## Co2BiO6 in P-31m
r²SCAN+rVV10 results
remark: doubtful: it includes the strain energy of another functional's geometry
heat of formation: -1.17 eV/atom

## AuAg2S2 in I4/mmm, (101) surface, 3.6 Å film
vdW-DF-C09 results
remark: doubtful: it includes the strain energy of another functional's geometry
γ_surf: 0.70 J m⁻²